Computed values

| compound | symmetry | system | theory | remark | result |
|---|---|---|---|---|---|
| HfZrO4 | Pc | C on O's site next to Ti on Hf's site, an ordered alloy, in its lowest form at each charge | r2SCAN meta-GGA | not checked against measurements | relaxation volume in charge state -2 with the Fermi level at the valence band maximum 4.3 Å^3; relaxation volume in charge state -2 with the Fermi level at the conduction band minimum 0.1 Å^3; slope of defect formation energy vs. (001) biaxial tensile strain, charge state -2, Fermi level at VBM -42 meV/%; strain derivative of the defect formation energy under uniaxial tension along [100], charge state -2, Fermi level at the VBM 25 meV/% |
| CoSi | P213 | He migration by the interstitial mechanism, at the highest saddle for diffusion in three dimensions, He next to 1 Co and 1 Si | r2SCAN meta-GGA | rough, from a coarse k-mesh | V_rel 10.2 Å^3 |
| titanium aluminum nitride Ti2AlN | P63/mmc | carbon trapped by the aluminum vacancy, C next to 3 Ti and 2 Al | r2SCAN meta-GGA | rough, from a coarse k-mesh | V_rel -2.6 Å^3 |
| diamond-cubic Ge | Fd-3m | In on Ge's site next to N on Ge's site, in its lowest form at each charge | r2SCAN meta-GGA | - | V_rel (q = 0) -15.2 Å^3; dE_f/dε for biaxial strain in the (001) plane, tension positive, q = 0 89 meV/%; strain derivative of the defect formation energy for uniaxial stress along [110] (tensile strain positive), charge state 0, minimum over defect orientations 40 meV/%; maximum ∂E_form/∂ε over orientations, uniaxial tension along [110] with lateral relaxation, charge state 0 47 meV/% |
| wurtzite GaN | - | Mn–Be complex (Mn_Ga–Be_i), in its lowest form at each charge | HSE06 hybrid DFT | not checked against measurements | relaxation volume in charge state +2 with the Fermi level at the valence band maximum 8.6 Å^3; relaxation volume in charge state +2 with the Fermi level at the conduction band minimum 20.8 Å^3; slope of defect formation energy vs. (001) biaxial tensile strain, charge state +2, Fermi level at VBM -218 meV/%; rate of change of the formation energy with uniaxial-stress tensile strain along [100], q = +2, Fermi energy at the valence band edge, lowest value over orientations -76 meV/%; maximum strain derivative of the defect formation energy over orientations, uniaxial tension along [100], charge state +2, Fermi level at the VBM -73 meV/% |
| diamond cubic Si | - | Sb–Si complex (Sb_Si–Si_i), in its lowest form at each charge | r2SCAN meta-GGA | - | V_rel (q = 0) 24.5 Å^3; minimum dE_f/dε over defect orientations for biaxial tensile strain in the (001) plane, charge state 0 -301 meV/%; maximum dE_f/dε over defect orientations for biaxial tensile strain in the (001) plane, charge state 0 40 meV/%; strain derivative of the defect formation energy for uniaxial stress along [110] (tensile strain positive), charge state 0, minimum over defect orientations -183 meV/%; maximum ∂E_form/∂ε over orientations, uniaxial tension along [110] with lateral relaxation, charge state 0 25 meV/% |
| alpha-quartz SiO2 | P3221 | B on Si's site next to S on O's site, in its lowest form at each charge | r2SCAN meta-GGA | not checked against measurements | relaxation volume in charge state -1 with the Fermi level at the valence band maximum 7.7 Å^3; relaxation volume in charge state -1 with the Fermi level at the conduction band minimum -7.2 Å^3; slope of defect formation energy vs. (001) biaxial tensile strain, charge state -1, Fermi level at VBM -44 meV/%; rate of change of the formation energy with uniaxial-stress tensile strain along [100], q = -1, Fermi energy at the valence band edge, lowest value over orientations -41 meV/%; maximum strain derivative of the defect formation energy over orientations, uniaxial tension along [100], charge state -1, Fermi level at the VBM 13 meV/% |
| wurtzite ZnO | P63mc | Cu–S complex (Cu_Zn–S_O), in its lowest form at each charge | DD-r²SCAN | not checked against measurements | relaxation volume in charge state +1 with the Fermi level at the valence band maximum 12.2 Å^3; relaxation volume in charge state +1 with the Fermi level at the conduction band minimum 14.7 Å^3; slope of defect formation energy vs. (001) biaxial tensile strain, charge state +1, Fermi level at VBM -159 meV/%; rate of change of the formation energy with uniaxial-stress tensile strain along [100], q = +1, Fermi energy at the valence band edge, lowest value over orientations -70 meV/%; maximum strain derivative of the defect formation energy over orientations, uniaxial tension along [100], charge state +1, Fermi level at the VBM -30 meV/% |
| β-Si3N4 | P63/m | Ge–Hf complex (Ge_Si–Hf_Si), in its lowest form at each charge | DD-r²SCAN | the pair may not be bound; not checked against measurements | V_rel (q = 0) 15.9 Å^3; dE_f/dε for biaxial strain in the (001) plane, tension positive, q = 0 -349 meV/%; strain derivative of the defect formation energy for uniaxial stress along [100] (tensile strain positive), charge state 0, minimum over defect orientations -156 meV/%; maximum ∂E_form/∂ε over orientations, uniaxial tension along [100] with lateral relaxation, charge state 0 -72 meV/% |
| beta-Ga2O3 | - | C–Zn complex (C_O–Zn_Ga), in its lowest form at each charge | HSE06 hybrid DFT | the pair may not be bound; not checked against measurements | relaxation volume in charge state -1 with the Fermi level at the valence band maximum 9.1 Å^3; relaxation volume in charge state -1 with the Fermi level at the conduction band minimum 1.7 Å^3; slope of defect formation energy vs. (001) biaxial tensile strain, charge state -1, Fermi level at VBM -309 meV/%; strain derivative of the defect formation energy under uniaxial tension along [100], charge state -1, Fermi level at the VBM -113 meV/% |
| intermetallic NbAl3 | I4/mmm | diffusion of interstitial P, at the highest saddle for diffusion within the (001) plane, P next to 5 Al and 2 Nb, host Al displaced off the lattice sites | r2SCAN meta-GGA | rough, from a coarse k-mesh | V_rel 22.2 Å^3 |
| C | Fd-3m | Be on C's site next to N on C's site, in its lowest form at each charge | DD-r²SCAN | - | V_rel (q = 0) 3.2 Å^3; minimum dE_f/dε over defect orientations for biaxial tensile strain in the (001) plane, charge state 0 -213 meV/%; maximum dE_f/dε over defect orientations for biaxial tensile strain in the (001) plane, charge state 0 -149 meV/%; strain derivative of the defect formation energy for uniaxial stress along [110] (tensile strain positive), charge state 0, minimum over defect orientations -120 meV/%; maximum ∂E_form/∂ε over orientations, uniaxial tension along [110] with lateral relaxation, charge state 0 -49 meV/% |
| rutile GeO2 | - | Al–Ga complex (Al_Ge–Ga_Ge), in its lowest form at each charge | HSE06 hybrid DFT | not checked against measurements | relaxation volume in charge state -1 with the Fermi level at the valence band maximum 3.2 Å^3; relaxation volume in charge state -1 with the Fermi level at the conduction band minimum -5.2 Å^3 |
| 4H-SiC | - | Be–Cl complex (Be_Si–Cl_C), in its lowest form at each charge | HSE06 hybrid DFT | not checked against measurements | V_rel (q = 0) 8.1 Å^3; dE_f/dε for biaxial strain in the (001) plane, tension positive, q = 0 -222 meV/%; strain derivative of the defect formation energy for uniaxial stress along [100] (tensile strain positive), charge state 0, minimum over defect orientations -97 meV/%; maximum ∂E_form/∂ε over orientations, uniaxial tension along [100] with lateral relaxation, charge state 0 -73 meV/% |
| cubic Sc2O3 | - | N–H complex (N_O–H_i), in its lowest form at each charge | HSE06 hybrid DFT | the pair may not be bound; not checked against measurements | relaxation volume in charge state +3 with the Fermi level at the valence band maximum 10.0 Å^3; relaxation volume in charge state +3 with the Fermi level at the conduction band minimum 13.9 Å^3 |
| w-AlN | - | C–Ca complex (C_N–Ca_Al), in its lowest form at each charge | DD-r²SCAN | not checked against measurements | relaxation volume in charge state -1 with the Fermi level at the valence band maximum 15.9 Å^3; relaxation volume in charge state -1 with the Fermi level at the conduction band minimum 8.9 Å^3; slope of defect formation energy vs. (001) biaxial tensile strain, charge state -1, Fermi level at VBM -537 meV/%; strain derivative of the defect formation energy under uniaxial tension along [100], charge state -1, Fermi level at the VBM -191 meV/% |